DFT-PBEsol predicts that Mg2SnSiN4 (Pm) (remark: doubtful: it includes the strain energy of another functional's geometry) has a ΔH_mix relative to MgSiN₂ (P3m1) and MgSnN₂ (P3m1) of -6.169 meV per atom.